compound & space group & case & theory & remark & result \\
\hline
alpha-Al$_{2}$O$_{3}$ & - & zirconium–gallium defect pair (Zr$_{Al}$–Ga$_{Al}$), minimum-energy configuration at every charge state & DD-r2SCAN & not checked against measurements & lowest principal value of the elastic dipole (positive if it expands the crystal) (charge +1, Fermi level at the valence band top) 22.2 eV; middle principal value of the elastic dipole (positive if it expands the crystal) (charge +1, Fermi level at the valence band top) 22.2 eV; highest principal value of the elastic dipole (positive if it expands the crystal) (charge +1, Fermi level at the valence band top) 23.8 eV \\
MgO & - & hafnium substituting for magnesium (Hf$_{Mg}$), net spin moment: 1 μB for charge +1, 2 μB for charge 0 & DD-r2SCAN & such values missed their lab check & relaxation energy (charge +1, from the geometry of charge 0) 1.32 eV; Huang Rhys factor (charge +1, from the geometry of charge 0) 18; effective phonon energy (charge +1, along the +1/0 configuration coordinate) 67 meV; relaxation energy (charge 0, from the geometry of charge +1) 1.32 eV; Huang Rhys factor (charge 0, from the geometry of charge +1) 18; effective phonon energy (charge 0, along the +1/0 configuration coordinate) 67 meV \\
reaction SiHCl$_{3}$* → SiCl$_{3}$* + H* on Si-terminated tetragonal WSi$_{2}$(112) precovered with 4.8 CH$_{3}$ per nm² & - & surface cell area 1.24 nm² & r2SCAN+rVV10//rev-vdW-DF2 & the same calculation in rev-vdW-DF2 missed its lab check on clean surfaces' barriers; the layer rearranges into a higher form than its reference, and a lower one may exist; it binds differently on the clean surface & energy of the transition state less that on the clean surface, both relative to the gas 1.25 eV \\
a single Mo adatom at a close-packed step of Ta(110) & - & - & r2SCAN+rVV10 & this method missed its lab check on barriers; the program warned about an electronic state; the slab's magnetism may be an artefact & Ehrlich-Schwoebel barrier by exchange (descent saddle less terrace saddle) -0.428 eV \\
reactant complex of the gas-phase protolysis WHCp2I + HI → WCp2I2 + H2 & - & singlet spin state & ωB97X-D3(BJ) & - & H-H distance (bond that the reaction forms) 1.63 Å; H-H Mayer bond order (bond that the reaction forms) 0.05 \\
OH-terminated m-ZrO$_{2}$(001) (7.5 bridging OH nm⁻²) & - & C atom (in C4H10AlO; bonded to 3 H and C; one of 2 alike) of the adsorbed product of the step O-H* + AlMe2(OiPr) → O-AlMe(OiPr)* + CH4, θ = 0.93 nm⁻² & r2SCAN on r2SCAN+rVV10 geometries & the product may have lower forms & Bader charge of C (ground state) -0.04 e; Bader charge of C (with the core hole, counting its charge) -1.09 e; adsorbate's gain of Bader electrons with the core hole (which overstates the charge transfer) 0.11; range of the initial-state C 1s shifts over the like atoms (highest less lowest) 0.19 eV \\
LiIr$_{3}$ & Imm2 & - & r²SCAN & not checked against measurements & product ρλ of resistivity and mean free path (constant mean free path, along a) 5.53 ×10⁻¹⁶ Ω m²; product ρλ of resistivity and mean free path (constant mean free path, along b) 10.9 ×10⁻¹⁶ Ω m²; product ρλ of resistivity and mean free path (constant mean free path, along c) 8.63 ×10⁻¹⁶ Ω m²; product ρλ of resistivity and mean free path (constant mean free path, averaged over directions) 7.73 ×10⁻¹⁶ Ω m² \\
adsorbate-free Ir(111) surface & - & ordered monolayer of the phosphonic acid C12H11O3P (R-PO(OH)2 → RPO3H* + ½ H2, R = biphenyl-4-yl), 3.93 molecules/nm², 2 per cell & r2SCAN+rVV10 on rev-vdW-DF2 geometries & not checked against measurements; a thicker slab probably binds a little more strongly & reaction energy per molecule (from the uncoated surface and the gas, negative if favourable) -2.35 eV \\
amorphous SiO2 with 4.1 OH per nm² & - & adsorbed product of the step O-SiHMe(OEt)* + H2O → O-SiHMe(OH)* + EtOH (earlier: SiHMe(OEt)2 binds at O-H and loses OEt as EtOH), coverage 0.69 per nm² & r2SCAN on r2SCAN+rVV10 geometries & one small patch, and a learned potential made the glass; the surface is metastable, as it has a lower form; the product may have lower forms & shift of the vacuum level by the adsorbate (relative to the adsorbate-free surface) 0.10 eV \\
Al2SbAs & P-4m2 & Nb on Al's site, an ordered alloy & r2SCAN+rVV10 with HSE06 band edges & - & highest stable charge 1 e; lowest stable charge 0.00 e \\
Al$_{3}$Ti & I4/mmm & disorder due to antisite defects, D0_22, long-range order 0.89, with 1 meaning perfectly ordered and 0 a random alloy, collinear ferromagnetic start, atoms at rest, averaged over directions, parallel-resistor combination of the two spin channels & PBEsol + Kubo-Greenwood & not checked against measurements; spin mixing could raise it; relaxed without spin & residual resistivity 104 μΩ cm \\
amorphous In-Ga-Zn oxide (In:Ga:Zn = 5:1:3) & - & O atom (bonded to 2 In and 2 Zn; 3.07 Å from the defect) at interstitial H (charge +1; as a hydroxyl; nearest metals In at 2.5 Å, In at 2.6 Å, Zn at 2.6 Å, In at 2.7 Å and Zn at 2.7 Å) & LAK on r2SCAN geometries & such values missed their lab check; a learned potential made the glass & quadrupole coupling C_Q of ¹⁷O -2.19 MHz \\
LuCu$_{2}$ & Imma & (100) single crystal, transport along [010], fully diffuse surface scattering (p = 0) & r2SCAN + a Boltzmann size-effect model & not checked against measurements; its bulk resistivity comes from a calculation that missed its lab check & thin-film resistivity at 295 K (5 nm thick) 28.2 μΩ cm; thin-film resistivity at 295 K (10 nm thick) 24.8 μΩ cm; thin-film resistivity at 295 K (20 nm thick) 22.9 μΩ cm \\
(100)-oriented freestanding β-Ga$_{2}$O$_{3}$ (C2/m) film 6 cation layers thick & - & indexed on a 12.2 × 3.0 × 5.8 Å cell, 2×1 cell, bare, doped with 2 N for O and 1 O vacancy per 35 Å² cell, dopants in the outermost cation layer & LDA on r2SCAN+rVV10 geometries & not checked against measurements & solution energy (taking up NH3 and giving off H2O) 2.198 eV per N; change on doping in the vacuum-level step (face near the dopants minus far face) 0.61 eV \\
atomic C on the Sc-terminated ScSi(010) surface & - & axes c < a < b, 1.7 C atoms/nm², most stable site & rev-vdW-DF2 & - & vibrational frequency of C in the fixed host (lowest of three modes) 260 cm⁻¹; vibrational frequency of C in the fixed host (middle of three modes) 657 cm⁻¹; vibrational frequency of C in the fixed host (highest of three modes) 687 cm⁻¹ \\
the gas-phase protolysis Ti(N(CH3)2)2Cl2 + HI → Ti(N(CH3)2)Cl2I + HN(CH3)2 & - & - & r2SCAN-D4//ωB97X-D3(BJ) & the same calculation in ωB97M-V missed its lab check on transition metals' reaction enthalpies & reaction enthalpy at 298 K -40.7 kJ/mol \\
Ge & - & hydrogen–gallium defect pair (H$_{i}$–Ga$_{Ge}$), minimum-energy configuration at every charge state & DD-r2SCAN & - & lowest principal value of the elastic dipole (positive if it expands the crystal) (charge 0) 4.1 eV; middle principal value of the elastic dipole (positive if it expands the crystal) (charge 0) 4.1 eV; highest principal value of the elastic dipole (positive if it expands the crystal) (charge 0) 7.1 eV \\
antipolar orthorhombic Hf$_{0.5}$Zr$_{0.5}$O$_{2}$ (Pbca) with 6.25 cat.% La, 6.25 cat.% Gd and charge-compensating oxygen vacancies (3.12% of O sites) & - & zero pressure, one Hf$_{14}$Zr$_{14}$La$_{2}$Gd$_{2}$O$_{62}$ SQS & r²SCAN & not checked against measurements; 4f levels left out & theoretical band gap (counting any defect levels) 4.18 eV \\
the aqueous equilibrium [Hf(C6H4O2)2(H2O)3] ⇌ [Hf(C6H4O2)2(OH)(H2O)2]⁻ + H⁺ & - & ligand, in any protonation state: catecholate & r2SCAN-D4/SMD//B3LYP-D4 with no outer waters and a literature proton hydration energy & the same calculation in ωB97M-V/SMD missed its lab check; the method's mean absolute error on like measurements is 4.0 log units & pKa at 25 °C 3.2 \\
AlN(10-10), with one NH2 on each top Al and one H on each top N & - & band of the bend of NH bonded to three Al (mixed with the Mo-O stretch of O bonded to Mo; the lower in wavenumber of 2 such; one mode per cell) at the reacting site after the step N-H* + MoO2Cl2 → N-MoO2Cl* + HCl, 0.9 nm² cell & GGA-PBEsol & not checked against measurements; the product may have lower forms & infrared intensity (per cell, field normal to the surface) 24 km/mol \\
the reaction CH3CH2CH2CH3* → CH3CH2CH2CH2* + H* on Al-terminated Ni2Al3(10-11) & - & - & optB88-vdW//rev-vdW-DF2 & not checked against measurements & reaction energy (each species adsorbed separately) -0.43 eV \\
C dangling bond (backed by three Si, a C adatom over a second-layer C) with added H near the interface of nitrided SiO2 on the polar faces of 4H-SiC & - & depth 0.4 Å in the nitrided amorphous SiO$_{2}$ from interface 1 with the Si-face (0001) 4H-SiC & HSE & one site in one model & net spin moment (charge state 0) 0.00 μB \\
first intermediate in the aqueous cleavage of the Si-O bond of SiF-O at a corner of the prism Si6O9, on the edge between its two triangles, whose other corners bear H (a cluster model of SiO2) by H3PO4 & - & 3 further explicit waters, etchant at 1 mol/L, associative path; at this point: adduct & B3LYP-D4/C-PCM & - & Si-O distance (bond to the leaving group) 1.665 Å \\
Al(Ti) Σ11 (332)/[1$\bar{1}$0] symmetric tilt grain boundary, fcc Al host with Ti at the boundary & - & solute on the Al site 0.6 Å away from the interface plane, boundary area of 1.12 nm² per solute atom & r²SCAN & this method missed its lab check; may depend on the cell's size & segregation energy from a substitutional site in bulk Al (negative if bound) -0.04 eV \\